DFT results

| compound | symmetry | system | theory | remark | bulk modulus [GPa] |
|---|---|---|---|---|---|
| LiScAuAl | F-43m | - | PET-MAD-S 1.6 (machine-learned potential) | - | 90 |
| Ba2CrTaSO5 | I4mm | - | SevenNet-0 (machine-learned potential) | not the ground state | 97 |
| ZrCu2In | Fm-3m | at 4 GPa | PET-OMAD-S (machine-learned potential) | - | 138 |
| ZrTa3C4 | No. 139 | - | SevenNet-l3i5 (machine-learned potential) | - | 298 |
| Mg3YPd4 | No. 123 | - | DFT (PBEsol) | - | 101 |
| LaSbO4 | No. 88 | - | HISS | - | 130 |
| CdHgZn2Te4 | Cm | - | DFT (PBEsol) | - | 45 |
| Mg2Pd3Sn | No. 164 | - | DFT (PBEsol) | - | 121 |
| PtAu2Cu | No. 65 | - | PET-OMat-S (machine-learned potential) | - | 162 |
| Mg2Zn3Se4Te | No. 44 | - | DFT (PBEsol) | - | 54 |
| MgIn2SnAs4 | No. 121 | - | DFT-LDA | - | 56 |
| GaBr2I | No. 2 | - | BEEF-vdW | - | 6 |
| YAuSTe | R-3m | - | HSE12 | - | 67 |
| Pt7Pd | No. 225 | - | hybrid DFT (HSE06) | - | 265 |
| RbZnAs | P-6m2 | - | MACE-MPA-0 (machine-learned potential) | - | 30 |
| In5Sb3Te3 | Pmm2 | - | GAM | - | 21 |